Simulation summary

With WC, we obtain for HgZnSeS (Cc) (remark: doubtful: it includes the strain energy of another functional's geometry) an energy of mixing from HgZnS2 and HgZnSe2 in the I-42d structure of 3.317 meV/atom.